DFT results

tetragonal Si$_2$W (I4/mmm), C11b structure, in shear on (001) along [100], other stresses relaxed
functional: DFT-r2SCAN
lowest phonon frequency (over a small supercell's wavevectors without the translations, negative if imaginary, at 14% shear strain): 2.91 THz
lowest phonon frequency (over a small supercell's wavevectors without the translations, negative if imaginary, at 21% shear strain): 0.91 THz

hexagonal NTa (P-6m2), WC-type structure, in shear on (10-10) along [-12-10], other stresses relaxed
functional: DFT-r2SCAN
lowest phonon frequency (over a small supercell's wavevectors without the translations, negative if imaginary, at 24.5% shear strain): 2.83 THz

cubic Ir (Fm-3m), under a constant hydrostatic pressure of 8 GPa, in tension along [100], other stresses relaxed, stress and strain counted from the hydrostatic state
functional: DFT-r2SCAN
lowest phonon frequency (over a small supercell's wavevectors without the translations, negative if imaginary, at 7.5% tensile strain): 2.33 THz
lowest phonon frequency (over a small supercell's wavevectors without the translations, negative if imaginary, at 10% tensile strain): 1.68 THz

cubic NTi (Fm-3m), in uniaxial strain normal to (110), lateral lattice held
functional: DFT-r2SCAN
remark: run without spin, though a magnetic state lies lower at the highest stress
lowest phonon frequency (over a small supercell's wavevectors without the translations, negative if imaginary, at 6% tensile strain): 2.39 THz

rhombohedral Al$_2$O$_3$ (R-3c), corundum-type structure, in tension along [2-1-10], other stresses relaxed
functional: DFT-r2SCAN
lowest phonon frequency (over a small supercell's wavevectors without the translations, negative if imaginary, at 10% tensile strain): 4.92 THz
lowest phonon frequency (over a small supercell's wavevectors without the translations, negative if imaginary, at 12.5% tensile strain): 2.27 THz

cubic CoSi$_2$ (Fm-3m), fluorite-type structure, under a constant hydrostatic pressure of 4 GPa, in shear on (001) along [110], other stresses relaxed, stress and strain counted from the hydrostatic state
functional: DFT-r2SCAN
remark: past the first instability in r2SCAN
lowest phonon frequency (over a small supercell's wavevectors without the translations, negative if imaginary, at 14% shear strain): -1.96 THz

monoclinic Ga$_2$O$_3$ (C2/m), β-gallia-type structure, axes b < c < a, β = 104°, in compression along [010], other stresses relaxed
functional: DFT-r2SCAN
lowest phonon frequency (over a small supercell's wavevectors without the translations, negative if imaginary, at 8% compressive strain): 2.89 THz
lowest phonon frequency (over a small supercell's wavevectors without the translations, negative if imaginary, at 10% compressive strain): 2.77 THz

Al (Fm-3m), in biaxial tension in (111), equal strains in the plane, free along its normal
functional: DFT-r2SCAN
lowest phonon frequency (over a small supercell's wavevectors without the translations, negative if imaginary, at 10% biaxial strain): 1.49 THz

hexagonal CSi (P6$_3$mc), 4H polytype, in tension along [0001], other stresses relaxed
functional: DFT-r2SCAN
lowest phonon frequency (over a small supercell's wavevectors without the translations, negative if imaginary, at 12.5% tensile strain): 5.54 THz

cubic Rh (Fm-3m), in tension along [210], other stresses relaxed
functional: DFT-r2SCAN
lowest phonon frequency (over a small supercell's wavevectors without the translations, negative if imaginary, at 8.8% tensile strain): 1.42 THz

hexagonal GaN (P6$_3$mc), wurtzite structure, in tension along [2-1-13], other stresses relaxed
functional: DFT-r2SCAN
lowest phonon frequency (over a small supercell's wavevectors without the translations, negative if imaginary, at 17.5% tensile strain): 2.46 THz

cubic AlRu (Pm-3m), in uniaxial strain normal to (111), lateral lattice held
functional: DFT-r2SCAN
remark: run without spin, though a magnetic state lies lower at the highest stress; past the first instability in r2SCAN
lowest phonon frequency (over a small supercell's wavevectors without the translations, negative if imaginary, at 18% tensile strain): -1.41 THz